Computed values

Q: What does r2SCAN give for Cs3KLi4O4 [P1, no. 1]?
A: The hole effective mass (harmonic mean over directions) is 3.883 m₀.

Q: What does r2SCAN+rVV10 give for HgHfO3 [R-3c, no. 167]?
A: The hole effective mass (harmonic mean over directions) is 3.462 m₀.